Simulation summary

| Compound | Space group | Theory | Result |
|---|---|---|---|
| TiVMo (101̄1) surface | P3m1 | DFT (r2SCAN) | surface formation energy 2.5 J/m2 |
| Ba₂ZrSe₂S₂ | I4/mmm | DD-r2SCANH with spin-orbit coupling | calculated bandgap energy 1.4 eV |
| BaPt₄P₆ | R3̄ | DFT (r2SCAN) | G 85 GPa; Young's modulus (Y) 215 GPa |
| Ni₂NbSn | Fm3̄m | DFT (r2SCAN) | K0 189 GPa |
| InGa₃S₆ | Pc | the study of doping limits (r2SCAN+rVV10, against HSE06's band edges) | p-type dopability limit above the valence band edge 0.31 eV |
| SnMoO₄ | I4₁md | SCAN | cell volume per atom 12 Å3/atom |
| Sc₂HfCO₂ (101̄2) surface | P6₃/mmc | DFT (r2SCAN) | surface formation energy 1.6 J/m2 |
| Rh2O3(II)-type In₂O₃ | - | a learned potential, on slabs that it relaxed and DFT didn't | average surface energy of the equilibrium crystal shape from slabs relaxed with a machine-learned potential rather than DFT 1.62 J/m2; area fraction of the dominant facet family in the Wulff shape (MLIP-relaxed slabs, no DFT relaxation) 25 %; flatness of the equilibrium crystal shape from slabs relaxed with a machine-learning potential rather than DFT 1.06; elongation of the Wulff polyhedron based on surface slabs relaxed by a machine-learned force field instead of DFT 1.01; sphericity of the equilibrium crystal shape from slabs relaxed with a machine-learning potential rather than DFT 0.97 |